DFT results

Task: estimate the RPBE result for the (130) surface of WMo2NiB3 (Cmcm) (remark: on (130), O next to Mo and W, H to Mo and Ni).
Answer: DFT-RPBE energy of side-by-side H₂O dissociation products -1.28 eV